Computed values

Within PBEsol, CuMo5 (Cmmm) is found to have a D(E) averaged from about 0.2 eV below to about 0.2 eV above EF of 1.092 states/eV per atom. Zr4C2TeSe (P-6m2) was studied in AM05, where its D(E) averaged from about 0.2 eV below to about 0.2 eV above EF equals 0.216 states/eV per atom. Within AM05, BaRuSb (P4/nmm) is found to have a D(E) averaged from about 0.2 eV below to about 0.2 eV above EF of 0.764 states/eV per atom. Within r2SCAN+D3(BJ)-ATM+SOC, Ti3MoC3N (Amm2) is found to have a D(E) averaged from about 0.2 eV below to about 0.2 eV above EF of 0.361 states/eV per atom. Within PBEsol+SOC, Sn2MoSiO6 (R3) is found to have a D(E) averaged from about 0.2 eV below to about 0.2 eV above EF of 0.452 states/eV per atom, a maximum site-projected spin moment of 1.579 μB and a largest single-atom μ_orb (magnitude) of 0.089 μB. Within HSE06, Ir3In2Al (P4/mmm) (+1.2% biaxial strain in the (001) plane) is found to have a D(E) averaged from about 0.2 eV below to about 0.2 eV above EF of 0.253 states/eV per atom, an energy relative to the unstrained structure of 3.859 meV atom⁻¹ and a direction-averaged in-plane stress σip (positive for tension) of 3.076 GPa. Ta6NiPt (Pm-3) was studied in MS1, where its D(E) averaged from about 0.2 eV below to about 0.2 eV above EF equals 0.954 states/eV per atom. HfTaIn4 (P4/mmm) (+2% biaxial strain in the (001) plane, other dimensions held) was studied in WC+SOC, where its D(E) averaged from about 0.2 eV below to about 0.2 eV above EF equals 0.517 states/eV per atom. Within PBEsol, TiIr7 (Fm-3m) (+1% biaxial strain in the (001) plane) is found to have a D(E) averaged from about 0.2 eV below to about 0.2 eV above EF of 0.629 states/eV per atom, an energy relative to the unstrained structure of 5.436 meV atom⁻¹ and a direction-averaged in-plane stress σip (positive for tension) of 6.027 GPa. ordered Si0.5Sn0.5 (Cm) was studied in PBEsol, where its D(E) averaged from about 0.2 eV below to about 0.2 eV above EF equals 0.413 states/eV per atom. Within HSE06, YScIn (P4/nmm) is found to have a D(E) averaged from about 0.2 eV below to about 0.2 eV above EF of 0.760 states/eV per atom. ordered Ba0.5Sr0.5ZnSi (P-3m1) was studied in PBEsol, where its D(E) averaged from about 0.2 eV below to about 0.2 eV above EF equals 0.289 states/eV per atom, its Hill shear modulus equals 36.98 GPa, its Young's modulus E in the Hill approximation equals 89.87 GPa, its single-crystal elastic constant C11 equals 116.6 GPa, its single-crystal elastic constant C12 equals 24.75 GPa and its single-crystal elastic constant C13 equals 31.36 GPa. Within PBEsol, VGeP (P4/nmm) is found to have a D(E) averaged from about 0.2 eV below to about 0.2 eV above EF of 0.298 states/eV per atom, a Hill shear modulus of 114.9 GPa, a Young's modulus E in the Hill approximation of 278.4 GPa, a single-crystal elastic constant C11 of 316.0 GPa, a single-crystal elastic constant C12 of 98.43 GPa and a single-crystal elastic constant C13 of 56.23 GPa. Hf3SSe2Te3 (P3m1) (-3% biaxial strain in the (0001) plane) was studied in r2SCAN+D3(BJ), where its D(E) averaged from about 0.2 eV below to about 0.2 eV above EF equals 0.219 states/eV per atom and its direction-averaged in-plane stress σip (positive for tension) equals -3.789 GPa. Nb3W5 (Cmmm) was studied in SCAN, where its D(E) averaged from about 0.2 eV below to about 0.2 eV above EF equals 0.436 states/eV per atom. Within r2SCAN, NbO (Pm-3m) (+1% uniaxial strain along [111]) is found to have a D(E) averaged from about 0.2 eV below to about 0.2 eV above EF of 0.336 states/eV per atom, an energy relative to the unstrained structure of 1.196 meV atom⁻¹ and a longitudinal stress in uniaxial tension (+) or compression (−) of 3.083 GPa. Within LDA, NiCuTe (F-43m) (-3% biaxial strain in the (001) plane) is found to have a D(E) averaged from about 0.2 eV below to about 0.2 eV above EF of 0.496 states/eV per atom, an average Fermi velocity of 5.844 10⁵ m/s, an energy relative to the unstrained structure of 8.453 meV atom⁻¹ and a direction-averaged in-plane stress σip (positive for tension) of -2.493 GPa. TaRu5 (P4/mmm) (on the lattice of TaCu5) was studied in LDA, where its D(E) averaged from about 0.2 eV below to about 0.2 eV above EF equals 1.049 states/eV per atom. TaNbCN (R3m) was studied in HSE06, where its D(E) averaged from about 0.2 eV below to about 0.2 eV above EF equals 0.219 states/eV per atom and its average Fermi velocity equals 9.805 10⁵ m/s. fcc copper was studied in r2SCAN, where its D(E) averaged from about 0.2 eV below to about 0.2 eV above EF equals 0.286 states/eV per atom, its average Fermi velocity equals 11.39 10⁵ m/s, its polarization-averaged intraband plasma energy equals 9.257 eV and its bulk resistivity × MFP, directional mean equals 6.578 10⁻¹⁶ Ω m². Experimentally, it has a plasma energy of 9 eV (approximate, Drude plasma energy). Within SOGGA, Nb4N3 (R-3m) is found to have a D(E) averaged from about 0.2 eV below to about 0.2 eV above EF of 0.445 states/eV per atom. NbRu2Pt (P4/mmm) (+3.38% shear strain between [100] and [001]) was studied in PBEsol, where its D(E) averaged from about 0.2 eV below to about 0.2 eV above EF equals 0.767 states/eV per atom, its average Fermi velocity equals 4.620 10⁵ m/s, its energy relative to the unstrained structure equals 11.94 meV atom⁻¹ and its shearing stress equals 7.760 GPa. WP2 (C2/m) (+1.8% shear strain between [100] and [010]) was studied in EV93, where its D(E) averaged from about 0.2 eV below to about 0.2 eV above EF equals 0.294 states/eV per atom. ScZrSi2P2 (P4mm) (on the lattice of ScZrSi2As2) was studied in PBEsol (remark: doubtful), where its D(E) averaged from about 0.2 eV below to about 0.2 eV above EF equals 0.518 states/eV per atom.